Simulation summary

crystal & case & method & remark & molecular E_ads, negative for exothermic adsorption [eV] \\
\hline
β-Si3N4(0001) with 6.0 OH and 6.0 NH per nm² & dichlorobis(cyclopentadienyl)hafnium adsorbed, 1.50 nm² cell & r2SCAN+rVV10 & not checked against measurements; the slab has a lower form & -0.78 \\
methylated amorphous SiO2 (a model of SiOCH), with 2.8 Si-CH3 and 1.4 OH per nm², carrying the product of O-H* + RuCpEt(CO)2 → O-RuEt(CO)2* + CpH & H2 adsorbed, 1.45 nm² periodic slab model & rev-vdW-DF2//r2SCAN+rVV10 & not checked against measurements; one patch of a glass that a learned potential made; the adsorbed molecule has a nearly broken bond; the slab may have a lower form & 0.06 \\
a-HfO2 with a surface OH coverage of 6.7 per nm² & trimethylaluminium adsorbed, 1.19 nm² periodic slab model & optB88-vdW//r2SCAN+rVV10 & not checked against measurements; one patch of a glass that a learned potential made & -1.59 \\
amorphous Al2O3 with 7.2 OH per nm² & methoxytrimethylsilane adsorbed, 1.11 nm² cell & ωB97M-V//r2SCAN+rVV10 & not checked against measurements; one patch of a glass that a learned potential made; the slab has a lower form & -1.28 \\
clean W(110) surface & H2O adsorbed on a full inhibitor layer of butylphosphonic acid (bound by BuPO3H2 → PC4H10O3* + ½ H2; 5.4 per nm²), 1.48 nm² periodic slab model & RPBE//r2SCAN+rVV10 & r2SCAN+rVV10 missed its lab check on layers' densities and losses & 0.76 \\
pristine TiN(100) & H2O adsorbed on a full inhibitor layer of ethanol (bound by EtOH → C2H5O* + ½ H2; 6.7 per nm²), 1.78 nm² periodic slab model & RPBE//r2SCAN+rVV10 & r2SCAN+rVV10 missed its lab check on layers' densities and losses; the reference surface relaxed to a lower form & -0.13 \\
clean Cu(111) surface & RuO4 adsorbed on a full inhibitor layer of CF3COOH (bound by CF3COOH → C2O2F3* + ½ H2; 6.1 per nm²), less one molecule per cell,, 1.48 nm² periodic slab model & optB88-vdW//r2SCAN+rVV10 & not checked against measurements; the inhibitors move aside, over an unknown barrier & -2.61 \\
bare Ru(0001) & tetrakis(dimethylamido)hafnium adsorbed on a full inhibitor layer of iodoethane (bound by EtI → C2H4* + I* + ½ H2; 2.5 per nm²), less one molecule per cell,, 1.57 nm² cell & r2SCAN+rVV10 & not checked against measurements; the inhibitors move aside, over an unknown barrier & -1.28 \\